Computed values

| formula | symmetry | case | functional | result |
|---|---|---|---|---|
| N2SnZn | R3m | - | PET-MAD-S 1.6 (machine-learned potential) | lowest Γ-point phonon frequency excluding acoustic modes (imaginary reported as negative) 97.14 1/cm |
| BaCuZn3 | Pm-3m | - | HSE06 | lowest Γ-point phonon frequency excluding acoustic modes (imaginary reported as negative) -36.66 1/cm |
| Ta5Au3 | P4/mmm | - | MACE-MPA-0 (machine-learned potential) | lowest Γ-point phonon frequency excluding acoustic modes (imaginary reported as negative) 23.15 1/cm |
| MgSn3 | Pm-3m | - | r²SCAN | lowest Γ-point phonon frequency excluding acoustic modes (imaginary reported as negative) 13.25 1/cm |
| InLi2SScSe3 | P1 | - | PET-OMat-S (machine-learned potential) | lowest Γ-point phonon frequency excluding acoustic modes (imaginary reported as negative) 64.25 1/cm |
| LiBGeS4 | I-4 | - | PBEsol | lowest Γ-point phonon frequency excluding acoustic modes (imaginary reported as negative) 113.6 1/cm; average ε_∞ 5.877; polarization-averaged long-wavelength refractive index 2.424; Δn (n_e − n_o) 0.050 |
| Cu3Hf2Rh | P4mm | - | PET-MAD-S 1.6 (machine-learned potential) | lowest Γ-point phonon frequency excluding acoustic modes (imaginary reported as negative) 67.04 1/cm |
| Co2FeNi3 | P4/mmm | - | PBEsol | lowest Γ-point phonon frequency excluding acoustic modes (imaginary reported as negative) 113.8 1/cm |
| Fe3Mn | R-3m | - | MEAM (force field) | lowest Γ-point phonon frequency excluding acoustic modes (imaginary reported as negative) 90.65 1/cm |
| HfLa2MgO6 | R-3 | - | MACE-MPA-0 (machine-learned potential) | lowest Γ-point phonon frequency excluding acoustic modes (imaginary reported as negative) -50.07 1/cm |
| C4H12Br4FeP | F-43m | (001) in-plane biaxial strain of +2%, no out-of-plane cell relaxation | SevenNet-l3i5+D3(BJ) (machine-learned potential) | lowest Γ-point phonon frequency excluding acoustic modes (imaginary reported as negative) 36.24 1/cm |
| AlSe3Ti | Pnma | - | SevenNet-0 (machine-learned potential) | lowest Γ-point phonon frequency excluding acoustic modes (imaginary reported as negative) -50.26 1/cm |
| BaCaSbH | P63mc | - | optB88-vdW | lowest Γ-point phonon frequency excluding acoustic modes (imaginary reported as negative) 45.36 1/cm |
| Nb4O12PbSr | P2/m | - | SevenNet-l3i5 (machine-learned potential) | lowest Γ-point phonon frequency excluding acoustic modes (imaginary reported as negative) -27.18 1/cm |
| C2PbSnV4 | P-6m2 | - | MACE-MPA-0 (machine-learned potential) | lowest Γ-point phonon frequency excluding acoustic modes (imaginary reported as negative) 45.04 1/cm |
| MnNbZn6 | P4/mmm | - | SevenNet-l3i5 (machine-learned potential) | lowest Γ-point phonon frequency excluding acoustic modes (imaginary reported as negative) 76.84 1/cm |
| C10H12O8 | P-1 | pressure: 4.5 GPa | rVV10 | lowest Γ-point phonon frequency excluding acoustic modes (imaginary reported as negative) 75.24 1/cm |
| NbWRu2Ni4Si10 | C2 | - | MACE-MPA-0 (machine-learned potential) | lowest Γ-point phonon frequency excluding acoustic modes (imaginary reported as negative) 69.09 1/cm |
| Hg3S2Se | R3m | - | Stillinger-Weber (force field) | lowest Γ-point phonon frequency excluding acoustic modes (imaginary reported as negative) 42.12 1/cm |
| Ge3PbSSe3 | Cm | - | PBEsol | lowest Γ-point phonon frequency excluding acoustic modes (imaginary reported as negative) 37.07 1/cm |
| MgTi3Ir4 | R-3m | - | PBEsol | lowest Γ-point phonon frequency excluding acoustic modes (imaginary reported as negative) 69.46 1/cm |
| ordered LuW0.5Mo0.5 | P4mm | - | MACE-MPA-0 (machine-learned potential) | lowest Γ-point phonon frequency excluding acoustic modes (imaginary reported as negative) 55.04 1/cm |
| CaGeNaTl | F-43m | - | PBEsol | lowest Γ-point phonon frequency excluding acoustic modes (imaginary reported as negative) 46.58 1/cm |
| hcp Sn | P63/mmc | - | PBEsol | lowest Γ-point phonon frequency excluding acoustic modes (imaginary reported as negative) 36.32 1/cm |
| N6Ta5Zr3 | C2/m | - | PBEsol | lowest Γ-point phonon frequency excluding acoustic modes (imaginary reported as negative) 60.67 1/cm |
| AgMgPd2 | P4/mmm | - | optB88-vdW | lowest Γ-point phonon frequency excluding acoustic modes (imaginary reported as negative) 92.33 1/cm |
| C9H6FeO8 | P-1 | pressure: 1.5 GPa | rVV10 | lowest Γ-point phonon frequency excluding acoustic modes (imaginary reported as negative) 42.43 1/cm |
| Ni2PtTa | P4/mmm | - | EAM (force field) | lowest Γ-point phonon frequency excluding acoustic modes (imaginary reported as negative) 107.2 1/cm |
| CoCu2PtSn2Zr2 | P-4m2 | - | HSE06 | lowest Γ-point phonon frequency excluding acoustic modes (imaginary reported as negative) 38.03 1/cm |
| TiMo3Al8 | Pm | - | PET-MAD-S 1.6 (machine-learned potential) | lowest Γ-point phonon frequency excluding acoustic modes (imaginary reported as negative) 39.40 1/cm |
| Pt3V5 | P-4m2 | - | PET-MAD-S 1.6 (machine-learned potential) | lowest Γ-point phonon frequency excluding acoustic modes (imaginary reported as negative) 64.85 1/cm |
| CaLaGaPb | Amm2 | - | PBEsol | lowest Γ-point phonon frequency excluding acoustic modes (imaginary reported as negative) 67.56 1/cm |